Simulation summary

[DFT (r2SCAN)] copper scandium sulfide CuScS₂ in R3m: first-neighbor distance r(Cu–S) = 2.23 Å, first-neighbor distance r(Sc–S) = 2.52 Å
[DFT (r2SCAN)] intermetallic CaMg₂Au₈ in C2/m: first-neighbor distance r(Mg–Au) = 2.79 Å, first-neighbor distance r(Ca–Au) = 2.97 Å